First-principles data

HSE06-D3(BJ)//r2SCAN+rVV10 gives the reaction O-H* + Sn(iPr)(NMe2)3 → O-Sn(iPr)(NMe2)2* + HNMe2 (first ligand exchange) on α-cristobalite SiO2(101) with 4.9 single silanols per nm² (1.63 nm² cell) (remark: not checked against measurements) an initial-state adsorption energy ΔE_ads (negative if energetically favourable) of -1.39 eV and a ΔE_rxn (separated reactants → separated products, best site found) of -1.68 eV.

RPBE//r2SCAN+rVV10 gives the reaction Ge-H* + Ti(NMe2)4 → Ge-NMe2* + TiH(NMe2)3 (ligand's swap with surface hydrogen) on dimerized Ge(100)-(2×1), θ(H) = 1 ML, one H on every dimer atom (1.28 nm² supercell) (remark: not checked against measurements) a binding energy before reaction (negative if bound) of 0.61 eV, an energy change on going from the separated reactants to the separated products of 1.10 eV, an E_rxn with the gaseous product still adsorbed, relative to the separated reactants of 2.15 eV and a desorption energy of the volatile product of -1.05 eV.

HSE06-D3(BJ)//r2SCAN+rVV10 with a CCSD(T) cluster correction predicts that the etch step (*O)2(*SiCl)SiCl + Cl2(g) → (*O)2SiCl2 + *SiCl2 (Cl2 breaking the Si-Si dimer bond; O inserted in two of its back bonds) on Si(100)-(2×1), with one Cl on each dimer atom (1.18 nm² cell) (remark: not checked against measurements) has a binding energy of the reactant to the surface (negative if bound) of -0.16 eV and an energy of reaction (infinitely separated reactants to product) of -2.92 eV.